Calculated properties

V7Rh [I4/mmm], (100) surface, 4.2 Å film / PBEsol+DMFT / computed bandgap 0.00 eV
TaPt, film with its surfaces parallel to the (110) planes, t_film ≈ 9 Å, surface ∥ parent {11-22}_hex, Cu replacing the outermost Pt / DFT-HSE06 / computed bandgap 0.00 eV
HgSnBi₂, film with its surfaces parallel to the (112̄0) planes, film thickness ~9 Å, {110}-oriented with respect to the parent cubic axes / DFT-HSE06 / computed bandgap 0.00 eV
(101̄0) trigonal Au₅CuSn₆ surface [P3̄1m], slab thickness = 19.3 Å / r2SCAN+SOC / computed bandgap 0.00 eV
(100) tetragonal K₃OBr surface [P4/mbm], slab thickness = 10.9 Å / DFT-HSE06 / computed bandgap 1.56 eV
MgCo4Ga3 [R-3m], (11-20) surface, 4.0 Å film / DFT-PBEsol / computed bandgap 0.00 eV
InSnBi [I4mm], (100) surface, 5.4 Å film / DFT-HSE06 / computed bandgap 0.00 eV
monoclinic La₃Rh₄Ga₂ [C2/m] / HSEsol / computed bandgap 0.00 eV